| Crystal | System | Method | Remark | Smallest bond length between Si of the adsorbate and Co of the surface [Å] | Minimum Si-Si bond length between adsorbate and surface [Å] | Smallest bond length between H of the adsorbate and Co of the surface [Å] | Maximum Si-H bond length within the adsorbate [Å] |
|---|---|---|---|---|---|---|---|
| SiH3 adsorbed on Co/Si-terminated CoSi(100) precovered with 3.4 CH2CHCH2 per nm² | 1.17 nm² cell | rev-vdW-DF2 | the layer rearranges into a higher form than its reference, and a lower one may exist | 2.29 | 2.49 | 1.60 | 1.73 |